{"formula": "C14H8N6O4Pb", "sg": "P21212", "xc": "r2SCAN+rVV10", "effective mass of electrons [mₑ]": 5.40}
{"formula": "Ba4Bi3NiO12", "sg": "Im-3m", "xc": "r2SCAN+U", "Fermi-level DOS projected onto Ba 5d orbitals (per eV per Ba atom)": 0.002, "Fermi-level DOS projected onto Bi 6s orbitals (per eV per Bi atom)": 0.13, "Fermi-level DOS projected onto Bi 6p orbitals (per eV per Bi atom)": 0.015, "Fermi-level DOS projected onto Ni 3d orbitals (per eV per Ni atom)": 0.052, "Fermi-level DOS projected onto O 2p orbitals (per eV per O atom)": 0.075}
{"formula": "K2CrBr6", "sg": "Fm-3m", "xc": "r2SCAN+U+rVV10", "minimum chromium–bromine bond distance d_min [Å]": 2.49, "minimum potassium–bromine bond distance d_min [Å]": 3.59}
{"formula": "Nb2Ge", "sg": "I4/mmm", "xc": "DFT (r2SCAN)", "n(Nb 4d) per atom summed over filled states": 4.3, "occupied Nb 4d band centre relative to EF [eV]": -2.54, "n(Ge 4s) per atom summed over filled states": 1.2, "occupied Ge 4s band centre relative to EF [eV]": -9.73, "n(Ge 4p) per atom summed over filled states": 2.9, "occupied Ge 4p band centre relative to EF [eV]": -3.70}
{"formula": "ScCu2Ga", "sg": "P63/mmc", "xc": "DFT (r2SCAN)", "wavelength of the dip in reflectivity [nm]": 670, "reflectance at the dip minimum [%]": 36}
{"formula": "sodium silicide", "sg": "C2/c", "xc": "DFT (r2SCAN)", "formation energy [eV/atom]": -0.1}
{"formula": "MgPdZn4", "sg": "F-43m", "xc": "DFT (r2SCAN)", "formation energy [eV/atom]": -0.3}
{"formula": "Tl2InGaCl6", "sg": "R-3", "xc": "r2SCAN+rVV10", "E_above_hull [meV per atom]": 68, "cohesive energy (E_coh) [eV/atom]": 3.06, "volumetric mass density [g/cm³]": 4.71, "formation energy E_f calculated with spin–orbit coupling (SOC) [eV/atom]": -1.194}